| Formula | Space group | Case | Functional | Remark | Result |
|---|---|---|---|---|---|
| amorphous InGaZnO_x (In/Ga/Zn molar ratio 2/1/3) | - | O atom (bonded to 2 Ga and 2 Zn; 3.06 Å from the defect) at interstitial H (charge -1; as H on metal; nearest metals Ga at 1.6 Å, In at 1.9 Å, Zn at 2.7 Å, Zn at 3.0 Å and Ga at 3.2 Å) | LAK on r2SCAN geometries | such values missed their lab check; a learned potential made the glass; usually not the lowest form at this charge | quadrupole coupling C_Q of ¹⁷O -2.68 MHz |
| amorphous gallium zinc oxide with an atomic Ga:Zn ratio of 1:5 | - | Zn atom (neighbours O at 1.87, 1.91, 2.07, 2.15 and 2.46 Å; nearest metal Ga at 2.72 Å; 2.26 Å from the defect) at interstitial H (charge +1; as a hydroxyl; nearest metals Zn at 2.3 Å, Zn at 2.3 Å, Zn at 2.5 Å, Zn at 2.6 Å and Zn at 2.6 Å) | HSE06 on r2SCAN geometries | such values missed their lab check; a learned potential made the glass | quadrupole coupling C_Q of ⁶⁷Zn -31.2 MHz; field-gradient asymmetry η 0.55 |
| OH-terminated amorphous Al2O3 (7.2 OH nm⁻²) | - | N atom (bonded to 2 C and Zr; one of 3 alike) of intact adsorbed Zr(NMe2)4, adsorption density 0.45 nm⁻² | r2SCAN+rVV10 | one small patch, and a learned potential made the glass; the surface is metastable, as it has a lower form; at best metastable, as a reacted form is lower | bond length N-C 1.45 Å; bond length N-Zr 2.04 Å; height above the adsorbate-free surface's top heavy atom 2.9 Å |
| HfZrO4 | Pc | F on O's site next to La on Hf's site, an ordered alloy, in its lowest form at each charge | HSE06 hybrid DFT | the supercell may bias an open shell's anisotropy; not checked against measurements | lowest principal value of the elastic dipole (positive if it expands the crystal) (charge -1, Fermi level at the valence band top) 15.1 eV; middle principal value of the elastic dipole (positive if it expands the crystal) (charge -1, Fermi level at the valence band top) 23.9 eV; highest principal value of the elastic dipole (positive if it expands the crystal) (charge -1, Fermi level at the valence band top) 27.9 eV |
| tungsten silicide (WSi2) | I4/mmm | 0.2 atomic percent excess silicon | r2SCAN + dilute-defect thermodynamics | this method missed its lab check on diffusion in compounds; a lower path may exist; may not be converged with the cell's size | effective activation energy at 300 °C of diffusion by the Si antisite-vacancy pair, formation plus migration (along c) 7.58 eV; effective activation energy at 300 °C of diffusion by the W interstitial, formation plus migration (along c) 14.85 eV |
| (101)-oriented alpha-cristobalite SiO2 with 4.9 Q3 Si-OH surface sites per nm² | - | loss peak (mostly the O-H stretch of hydrogen-bonded OH bonded to Si) in the infrared difference spectrum (after less before, reacting groups only, field normal to the surface, 20 cm-1 line width) of the step O-HfCl3* + tBuOH → O-HfCl2(OtBu)* + HCl (earlier: HfCl4 binds at O-H and loses Cl as HCl), lateral cell size 1.6 nm² | r2SCAN+rVV10 | not checked against measurements; the product may have lower forms | infrared intensity lost (per cell, as that of one line of the same height) 110 km/mol |
| hafnium monocarbide (HfC) | Fm-3m | Zn dissolved, rich limits from the elemental reference phases or the onset of spontaneous vacancy formation, neglecting secondary compound phases | optB86b-vdW on r2SCAN geometries | not checked against measurements | equilibrium activation energy of diffusion as an interstitial, from its most stable site (Hf-rich) 5.81 eV; equilibrium activation energy of diffusion as an interstitial, from its most stable site (C-rich) 4.39 eV |
| gaseous AlC4H13N2 in the saturated vapor over solid Al2(C2H7N2)2(Me)4 (C2H7N2 has SMILES CN(C)[NH-]) | - | hypothetical P-1 molecular crystal with the packing of its Ga counterpart, primitive cell with Z = 1 | PBE0-D4//rev-vdW-DF2 | the same calculation in rev-vdW-DF2 missed its lab check on differences between like compounds; melting and decomposition are ignored; this method overstates metal-organics' vapor pressures, on average over tenfold; a very soft mode may overstate the entropy and pressure | mole fraction (at the temperature where the vapor pressure is 1 Torr) 4.9e-13 |
| wurtzite aluminium nitride | - | Ni incorporated on the Al sublattice (Ni_Al), q = -1, S = 2/2, n_def = 1×10²⁰ cm⁻³, without phonon–carrier scattering, orientational average | HSE06 (partly with r2SCAN force constants) + T-matrix and Boltzmann transport | the same calculation in r2SCAN missed its lab check on dopants that give free carriers; leaves out scattering by the defect's spin or reorientation; from a small supercell, whose images affect the defect strongly; the force constants are rough | lattice thermal conductivity at 300 K (with only the defect's mass change) 218 W/(m K) |
| amorphous InGaZnO_x (In/Ga/Zn molar ratio 1/4/1) | - | O atom (of a hydroxyl; neighbours Ga at 1.84 Å (which has 4 O), Zn at 2.05 Å (4 O); H at 0.981 Å; 0.98 Å from the defect) at interstitial H (charge +1; as a hydroxyl; nearest metals Ga at 2.4 Å, Zn at 2.5 Å, Ga at 3.1 Å, Ga at 3.2 Å and Ga at 3.3 Å), broadened by 1 eV, energy scale aligned to the experimental peak of ZnO | r2SCAN with half a core hole | such values missed their lab check; a learned potential made the glass; includes a lasting rearrangement of the glass | onset of the O K-edge absorption (where the cross-section reaches 0.25 Mb) 534.14 eV; centroid of the O K-edge absorption (over 528 to 548 eV) 540.31 eV; peak energy of the O K-edge absorption (1st of 2 peaks) 538.4 eV; peak energy of the O K-edge absorption (2nd of 2 peaks) 540.1 eV |
| GaN(10-10), with one OH on each top Ga and one H on each top N, after replacing 1.0 OH per nm² by Br | - | reaction OH(surface) + HBr(g) → Br(surface) + H2O(g), 0.99 nm² cell | rev-vdW-DF2//r2SCAN+rVV10 | not checked against measurements | mean reaction energy (from zero up to this coverage) -0.65 eV |
| reaction Ir(C2H4)2(Cp)* → Ir(cyclo[CCHCHCHCH])(C2H4)2* + H* on Ir(211) precovered with 7.7 NH per nm² | - | simulation cell of 1.82 nm² in the surface plane | RPBE//rev-vdW-DF2 | any barrier to entering the layer is left out; the top lies below the separated reactants or products | energy of the transition state relative to the gas-phase reactant 1.34 eV |
| iridium dioxide (IrO2) | P4_2/mnm | boron trapped by the oxygen vacancy, B coordination: 3 O, host Ir off-site | RPBE on rescaled r2SCAN geometries | not checked against measurements | binding energy of interstitial B to the vacancy (positive if they attract, without zero-point energy) 0.79 eV; binding energy of interstitial B to the vacancy (positive if they attract, with zero-point energy from r2SCAN) 0.80 eV |
| Si3Ge (P-4m2) with Tl on 12.5% of the Ge sites (1.5×10²¹ cm⁻³) | - | ordered alloy, periodic array of neutral dopants, at the undoped r2SCAN lattice, no spin-orbit coupling | LAK on r2SCAN geometries | not checked against measurements | computed band gap of the undoped host 0.929 eV |
| β-Si3N4(0001) with 6.0 OH and 6.0 NH per nm² | - | etch step (*N)2(*NH)SiF + HF(g) → (*N)2SiF2···*NH2 (HF adding across the Si-N back bond (to *NH), with a neighbouring group of the surface as the proton's relay), 1.50 nm² cell | rev-vdW-DF2//r2SCAN+rVV10 | not checked against measurements; the surface is metastable, as it has a lower form | adsorption energy before reaction (negative if bound) -0.58 eV |
| (Y, Ta) co-doped BaZrO3 perovskite (1 Y and 1 Ta on Zr sites per 8 f.u.) | - | most stable ordering identified (P4/m), optimized at zero stress | DFT (PBEsol) | not checked against measurements; its force constants are noisier than usual | lowest zone-center optical phonon (40-atom cell, no LO-TO splitting) 43 cm-1; highest zone-center optical phonon (40-atom cell, no LO-TO splitting) 800 cm-1 |